First-principles data

| Formula | Case | Theory | Remark | C_Q (e²qQ/h) of ⁷¹Ga [MHz] |
|---|---|---|---|---|
| InGaZnO4 in a low-density amorphous state at 5.24 g/cm³ | Ga atom (bonded to 4 O; 3.97 Å from the defect) at an O vacancy holding two H (charge 0; as two H on metals; the missing O was bonded to 2 In and 2 Zn; nearest metals Zn at 2.1 Å, In at 2.2 Å, Zn at 2.6 Å, In at 3.2 Å and Ga at 3.4 Å) | LAK on r2SCAN geometries | such values missed their lab check; a learned potential made the glass; includes a lasting rearrangement of the glass | 20.1 |